Calculations on KZr2Te6 (Amm2) with r²SCAN+rVV10 yield a Zr-4d N(E_F) per eV per Zr atom of 0.19, a Te-5s N(E_F) per eV per Te atom of 0.008 and a Te-5p N(E_F) per eV per Te atom of 0.12.
Calculations on La6AsS5 (#12) with r²SCAN+rVV10 yield a La-5d N(E_F) per eV per La atom of 0.69, a La-4f N(E_F) per eV per La atom of 0.16, an As-4s N(E_F) per eV per As atom of 0.001, an As-4p N(E_F) per eV per As atom of 0.10 and a S-3p N(E_F) per eV per S atom of 0.055.
With r2SCAN, we obtain for BaPd3 (#166) a Ba-5d N(E_F) per eV per Ba atom of 0.16 and a Pd-4d N(E_F) per eV per Pd atom of 0.90.
With r2SCAN, we obtain for Mg16Al12Ge (#8) an Al-3p N(E_F) per eV per Al atom of 0.33, a Ge-4s N(E_F) per eV per Ge atom of 0.12 and a Ge-4p N(E_F) per eV per Ge atom of 0.41.
With r²SCAN+rVV10, we obtain for K2AgI4 (#11) an Ag-4d N(E_F) per eV per Ag atom of 0.051 and an I-5p N(E_F) per eV per I atom of 0.15.
Calculations on Sr3RuC4 (#12) with r2SCAN yield a Sr-4d N(E_F) per eV per Sr atom of 0.15, a Ru-4d N(E_F) per eV per Ru atom of 0.15 and a C-2p N(E_F) per eV per C atom of 0.068.
Calculations on Mg2Rh2In (#71) with r2SCAN yield a Rh-4d N(E_F) per eV per Rh atom of 0.35, an In-5s N(E_F) per eV per In atom of 0.076 and an In-5p N(E_F) per eV per In atom of 0.28.
Calculations on Hf3RhC (#63) with r2SCAN yield a Hf-5d N(E_F) per eV per Hf atom of 1.09, a Rh-4d N(E_F) per eV per Rh atom of 0.53 and a C-2p N(E_F) per eV per C atom of 0.14.
Calculations on La6PtAs2S3 (#12) with r²SCAN+rVV10 yield a La-5d N(E_F) per eV per La atom of 0.85, a La-4f N(E_F) per eV per La atom of 0.096, a Pt-5d N(E_F) per eV per Pt atom of 0.10, an As-4s N(E_F) per eV per As atom of 0.001, an As-4p N(E_F) per eV per As atom of 0.090 and a S-3p N(E_F) per eV per S atom of 0.062.
With r2SCAN, we obtain for Y2FeGa8 (P4/mmm) an Y-4d N(E_F) per eV per Y atom of 0.35, a Fe-3d N(E_F) per eV per Fe atom of 0.89, a Ga-4s N(E_F) per eV per Ga atom of 0.060 and a Ga-4p N(E_F) per eV per Ga atom of 0.18.
Calculations on V7Ga (#139) with r2SCAN yield a V-3d N(E_F) per eV per V atom of 0.78, a Ga-4s N(E_F) per eV per Ga atom of 0.019 and a Ga-4p N(E_F) per eV per Ga atom of 0.24.
Calculations on BaNiTiS3 (#63) with r2SCAN yield a Ba-5d N(E_F) per eV per Ba atom of 0.042, a Ni-3d N(E_F) per eV per Ni atom of 0.51, a Ti-3d N(E_F) per eV per Ti atom of 0.50 and a S-3p N(E_F) per eV per S atom of 0.098.
Calculations on CaPd3P (#41) with r2SCAN yield a Ca-3d N(E_F) per eV per Ca atom of 0.15, a Pd-4d N(E_F) per eV per Pd atom of 0.20 and a P-3p N(E_F) per eV per P atom of 0.34.
With r2SCAN, we obtain for La3Co3Au (P21/m) a La-5d N(E_F) per eV per La atom of 0.90, a La-4f N(E_F) per eV per La atom of 0.091, a Co-3d N(E_F) per eV per Co atom of 0.64 and an Au-5d N(E_F) per eV per Au atom of 0.047.
With r2SCAN, we obtain for Tb2Al3Ge4 (#64) a Tb-5d N(E_F) per eV per Tb atom of 0.34, an Al-3p N(E_F) per eV per Al atom of 0.10, a Ge-4s N(E_F) per eV per Ge atom of 0.033 and a Ge-4p N(E_F) per eV per Ge atom of 0.14.
Calculations on Cu(O2)F (#20) with r²SCAN+rVV10 yield a Cu-3d N(E_F) per eV per Cu atom of 0.16, an O-2p N(E_F) per eV per O atom of 0.14 and a F-2p N(E_F) per eV per F atom of 0.020.
Calculations on La5YAu6 (#71) with r2SCAN yield a La-5d N(E_F) per eV per La atom of 0.97, a La-4f N(E_F) per eV per La atom of 0.13, an Y-4d N(E_F) per eV per Y atom of 0.65 and an Au-5d N(E_F) per eV per Au atom of 0.084.
Calculations on SrPd6Ag6 (Immm) with r2SCAN yield a Sr-4d N(E_F) per eV per Sr atom of 0.19, a Pd-4d N(E_F) per eV per Pd atom of 0.39 and an Ag-4d N(E_F) per eV per Ag atom of 0.039.
With r2SCAN, we obtain for Zr2TaRu5Si2 (#127) a Zr-4d N(E_F) per eV per Zr atom of 0.49, a Ta-5d N(E_F) per eV per Ta atom of 0.16, a Ru-4d N(E_F) per eV per Ru atom of 0.52 and a Si-3p N(E_F) per eV per Si atom of 0.084.
With r2SCAN, we obtain for RhCu2Au (P4/mmm) a Rh-4d N(E_F) per eV per Rh atom of 1.93, a Cu-3d N(E_F) per eV per Cu atom of 0.38 and an Au-5d N(E_F) per eV per Au atom of 0.086.
With r2SCAN, we obtain for CaPt8P2 (#12) a Ca-3d N(E_F) per eV per Ca atom of 0.12, a Pt-5d N(E_F) per eV per Pt atom of 0.43 and a P-3p N(E_F) per eV per P atom of 0.23.
With r2SCAN, we obtain for LaCoRhGa2 (#11) a La-5d N(E_F) per eV per La atom of 0.68, a La-4f N(E_F) per eV per La atom of 0.064, a Co-3d N(E_F) per eV per Co atom of 0.92, a Rh-4d N(E_F) per eV per Rh atom of 0.30, a Ga-4s N(E_F) per eV per Ga atom of 0.036 and a Ga-4p N(E_F) per eV per Ga atom of 0.34.
Calculations on VCuSi (#62) with r2SCAN yield a V-3d N(E_F) per eV per V atom of 0.66, a Cu-3d N(E_F) per eV per Cu atom of 0.054 and a Si-3p N(E_F) per eV per Si atom of 0.091.
With r2SCAN, we obtain for Nb4NiGa (#124) a Nb-4d N(E_F) per eV per Nb atom of 0.90, a Ni-3d N(E_F) per eV per Ni atom of 0.45, a Ga-4s N(E_F) per eV per Ga atom of 0.014 and a Ga-4p N(E_F) per eV per Ga atom of 0.11.